First-principles data

Compound  Space group  Case  Theory  Remark  Result
hexagonal Ti₂Co₃Ge(10-10)  P6₃/mmc, hexagonal  slab thickness = 4.2 Å  HSE  doubtful: it includes the strain energy of another functional's geometry  surface energy 2.7 J/m2
rhombohedral CdZn₂S₃(11-20)  R3m, rhombohedral  slab thickness = 3.9 Å  HSE  -  surface energy 0.3 J/m2
tetragonal MnFePt₂Ni₁₂  P4/mmm, tetragonal  Hᵢ[0] defect, periodic cell with 32 atoms  SOGGA11  -  density of states within about 0.4 eV of the Fermi level 1.406 states/eV per atom; net spin moment of the cell 25.64 μB; largest spin moment on one atom 3.003 μB
ilmenite NiTiO₃  -  Si_Ti defect, 1 out of 8  GGA-PBEsol  not the ground state  net spin moment of the cell 16 μB; largest spin moment on one atom 1.513 μB